compound & functional & remark & energy change on moving from the terrace to the foot of the step [eV] \\
\hline
Ir/Ir(111), single adatom at an A-type step with alternating Ir and Ti edge atoms & PBEsol & the added element's arrangement is assumed & -1.726 \\
a single Rh adatom at an A step (with a square microfacet), with Sn in every second site of its edge, of Rh(111) & r²SCAN+rVV10 & the slab's magnetism may be an artefact; the added element's arrangement is assumed & -1.233 \\
Cu/Cu(111), single adatom at an A-type step with alternating Cu and Ge edge atoms & RPBE & the added element's arrangement is assumed & -0.506 \\
single ruthenium adatom at a B step with a triangular microfacet on Ru(0001), with Zn in every third edge site & PBEsol & functionals disagree on its spin; the added element's arrangement is assumed & -0.606 \\
lone Ni adatom at a step of Mo(110) whose edge runs along a close-packed row & RPBE & - & -0.405 \\